DFT results

PBEsol at r2SCAN's lattice predicts that a defect pair of a Ge-on-Y substitution and H at an interstitial site in C-type Y2O3 (charge 0, C1 symmetry, local vibrational mode: the 2nd highest of 3, a bend or wag of H across its bond to O) has a harmonic wavenumber ν̃ of 846 cm-1.
r2SCAN+rVV10 predicts that the band of the bend of OH bonded to Si (the highest in wavenumber of 6 such; one mode per cell) at the reacting site before the step Si-O-H* + HfCl4 → Si-O-HfCl3* + HCl (earlier: SiCl4 binds at O-H and loses Cl as HCl, then H2O replaces the grafted group's Cl with OH, releasing HCl (three times)) on α-cristobalite SiO2(101) with 4.9 single silanols per nm² (1.6 nm² cell) (remark: such values missed their lab check in r2SCAN+rVV10) has a band position (harmonic approximation) of 1236 cm-1.
r2SCAN+rVV10 gives the band of the Ga-O stretch of OH bonded to Ga (one mode per cell) at the reacting site before the step O-H* + Si2Cl6 → O-Si(SiCl3)Cl2* + HCl (SiCl3 = trichlorosilyl) on amorphous InGaZnO4 with a surface OH density of 6.9 nm⁻² (lateral cell size 1.2 nm²) (remark: such values missed their lab check in r2SCAN+rVV10; one small patch, and a learned potential made the glass) a band position (harmonic approximation) of 683 cm-1 and a harmonic wavenumber with deuterium substituted for hydrogen of 668 cm-1.
DFT-PBEsol gives the band of the antisymmetric La-O stretch of O bonded to Hf and three La (mixed with the Hf-O stretch of OH bonded to Hf and two La; skeletal bend at La bonded to eight O; one mode per cell) at the reacting site after the step O-H* + HfCl4 → O-HfCl3* + HCl on hydroxylated hexagonal La2O3(0001) surface with 10.0 OH/nm² (lateral cell size 1.2 nm²) (remark: such values missed their lab check in r2SCAN+rVV10; one of several forms of this termination; the product may have lower forms) a band position (harmonic approximation) of 409 cm-1.